Computed values

Within DFT (PBEsol), the (010) surface of TiVS2 (Pmc21) (5.8 Å film) is found to have a calculated bandgap of 0.00 eV. A neutral Zn interstitial (Zn_i) in MgZn2Te3 (Pmm2, #25) (simulation box of 24 atoms) was studied in HSE06@PBE, where its calculated electronic gap between occupied and empty levels equals 0.913 eV. Ga4Lu3InO12 (R3, #146) was studied in SevenNet-l3i5 (machine-learned potential) (remark: doubtful: the cell and its end members may not have kept one structure), where its formation energy referenced to the R3 phases of GaLuO3 and GaInO3 equals 2.508 meV/atom. The (010) surface of PbZrS3 (Pnma) (7.4 Å film) was studied in DFT (PBEsol), where its calculated bandgap equals 1.55 eV. SnSiGe4N8 (Pm, #6) was studied in PET-OMAD-S (machine-learned potential), where its isotropic aggregate V_P equals 6.641 km/s, its transverse elastic wave velocity in the polycrystal equals 3.674 km/s and its elastic Debye temperature θ_D equals 524.4 K. cubic perovskite SrNbO3 was studied in DFT (PBE), where its density of electronic states g(E) within roughly 0.4 eV on either side of the Fermi level equals 0.251 states/eV per atom. Within DFT (PBEsol), LiCrPBr (P3m1, #156) is found to have a total magnetic moment per atom of 0.75 μB/atom. Within DFT-LDA, a two-dimensional (2D) nanosheet of TaSSe (R3m, #160) (thickness of 3 layers) is found to have a density of electronic states g(E) within roughly 0.2 eV on either side of the Fermi level of 0.777 states/eV per atom. Within DFT (PBEsol), the (010) facet of In2GaAl2P5 (Cm, #8) (7.9 Å thick) is found to have a surface energy σ of 0.80 J m⁻². A two-dimensional (2D) nanosheet of GeBi2Te4 (R-3m, #166) (thickness 1 layer) was studied in DFT-LDA, where its VBM depth below vacuum equals 5.27 eV. Within PBEsol+D3(BJ), the (10-10) facet of cinnabar mercury(II) telluride (P3121, #152) (5.5 Å thick) (remark: doubtful: it includes the strain energy of another functional's geometry) is found to have a surface energy σ of 0.75 J m⁻². Within DFT (PBE), the (110) facet of silver indium ditelluride (I-42d, #122) (4.5 Å thick) is found to have a CBM depth below vacuum of 3.91 eV.